Computed values

Compound & Symmetry & System & Functional & Remark & Result & expt. \\
\hline
RbGaF4 & I-4m2 & on the lattice of CsGaF4 & PET-MAD-S 1.6 (machine-learned potential) & - & bulk elastic modulus 8 GPa & - \\
cubic perovskite barium metagermanate & Pm$\bar{3}$m & under 2 GPa & MACE-MPA-0 (machine-learned potential) & - & volume per atom 12.4 Å³ per atom & - \\
2H-tin(IV) sulfide & - & ε$_{biax}$ = +0.5% in the (0001) plane & PBE+D3(BJ) & - & lowest ω$_{opt}$(Γ) (< 0 if imaginary) 198.4 cm^-1 & - \\
strontium zirconium oxide & P6$_3$/mmc & - & RPBE & - & hole effective mass (harmonic mean over directions) 1.624 m_0 & - \\
PbGe3 & P3m1 & on the lattice of SnGe3 & DFT-r2SCAN & - & density of states within about 0.2 eV of the Fermi energy 0.125 states/eV per atom & - \\
Li$_4$Mn$_3$GaO$_8$ & C2 & - & PBE+U & - & magnetization M 0.25 Bohr magnetons per atom & - \\
zinc tin trioxide & R32 & - & MACE-MPA-0 (machine-learned potential) & - & lowest ω$_{opt}$(Γ) (< 0 if imaginary) 85.43 cm^-1 & - \\
Fe2IrPd & P4/mmm & - & DFT-PBE & - & volume per atom 13.6 Å³ per atom & - \\
nickel monoaluminide & Cmcm & - & DFT-PBEsol & - & density of states within about 0.2 eV of the Fermi energy 0.418 states/eV per atom; average Fermi velocity 6.167 10⁵ m/s; Drude plasma energy ħω_p averaged over directions 6.272 eV; mean ρ$_0$ × λ over crystal directions 8.714 10⁻¹⁶ Ω m² & - \\
B1 holmium monophosphide & - & - & DFT-r2SCAN & not the ground state & magnetization M 1.99 Bohr magnetons per atom & - \\
ZB indium(III) phosphide & - & - & PBE+D4 & - & theoretical E$_g$^dir 0.453 eV & band gap 1.35 eV (300 K) \\
Ag$_4$Bi & Ccce & under 1 GPa & PW91 & - & volume per atom 21.8 Å³ per atom & - \\
cubic PbTiO3 & Pm-3m & started as Pmmm & DFT-PBEsol & - & theoretical E$_g$ 1.58 eV & - \\
indium gallium zinc oxide & R3m & ε$_{biax}$ = -2% in the (0001) plane & PET-OMAD-S (machine-learned potential) & - & volume per atom 11.5 Å³ per atom & - \\
YRu3Si2 & P6/mmm & - & SCAN & - & density of states within about 0.2 eV of the Fermi energy 0.865 states/eV per atom & - \\
MoWTe4 & - & sheet, -1.5% biaxial strain in its plane & DFT-PBE & - & valence band maximum below the vacuum level 4.66 eV & - \\